compound  system  functional  remark  Al 2p3/2 binding energy shift relative to the substrate peak [eV]  Al 2p3/2 CLS in the initial-state approximation, relative to the substrate peak [eV]  relaxation contribution to the Al 2p3/2 chemical shift with respect to the substrate peak [eV]
bare α-Al2O3(0001)  surface Al atom (bonded to 3 O, and to F of the adsorbate; 0.4 Å above the adsorbate-free surface's top heavy atom) beside intact adsorbed SiF2, coverage 0.73 per nm²  r²SCAN ΔSCF on r²SCAN+rVV10 geometries  its lab check passed, but had no case like this; partly dissociated, with a bond stretched by over 18%; at best metastable, as a reacted form is lower  0.72  0.22  0.50
clean AlN(101̄0)  surface Al atom (bonded to 3 N, and to N of the adsorbate; level with the adsorbate-free surface's top heavy atom) beside intact adsorbed Hf(NEtMe)4, surface concentration Γ = 0.59 nm⁻²  r²SCAN ΔSCF on r²SCAN+rVV10 geometries  its lab check passed, but had no case like this; partly dissociated, with a bond stretched by over 18%; at best metastable, as a reacted form is lower  0.51  0.48  0.03